{"compound": "W₂SbAs₃O₁₂", "space_group": "Pm, No. 6", "system": "temperature: 300, mass of: As, mass: 209.0", "method": "Boltzmann equation in r2SCAN, with As's mass set to 209", "mean lattice thermal conductivity at 300 K by the Boltzmann equation in r2SCAN, with one element's mass changed [W/(m K)]": 5.02, "lattice thermal conductivity in its best direction at 300 K by the Boltzmann equation in r2SCAN, with one element's mass changed [W/(m K)]": 6.94, "lattice thermal conductivity in its worst direction at 300 K by the Boltzmann equation in r2SCAN, with one element's mass changed [W/(m K)]": 3.97, "ratio of the best direction's lattice thermal conductivity to the worst's at 300 K by the Boltzmann equation in r2SCAN, with one element's mass changed": 1.75, "mean lattice thermal conductivity with one isotope of each element at 300 K by the Boltzmann equation in r2SCAN, with one element's mass changed [W/(m K)]": 5.02, "mean width of the phonons, as a share of their frequency, at 300 K by the Boltzmann equation in r2SCAN, with one element's mass changed [%]": 1.75}
{"compound": "InVO4", "space_group": "Cmcm", "system": "temperature: 300, mass of: In, mass: 50.9", "method": "Boltzmann equation in r2SCAN, with In's mass set to 50.9", "mean lattice thermal conductivity at 300 K by the Boltzmann equation in r2SCAN, with one element's mass changed [W/(m K)]": 13.31, "lattice thermal conductivity in its best direction at 300 K by the Boltzmann equation in r2SCAN, with one element's mass changed [W/(m K)]": 16.24, "lattice thermal conductivity in its worst direction at 300 K by the Boltzmann equation in r2SCAN, with one element's mass changed [W/(m K)]": 10.74, "ratio of the best direction's lattice thermal conductivity to the worst's at 300 K by the Boltzmann equation in r2SCAN, with one element's mass changed": 1.51, "mean lattice thermal conductivity with one isotope of each element at 300 K by the Boltzmann equation in r2SCAN, with one element's mass changed [W/(m K)]": 13.33, "mean width of the phonons, as a share of their frequency, at 300 K by the Boltzmann equation in r2SCAN, with one element's mass changed [%]": 1.39}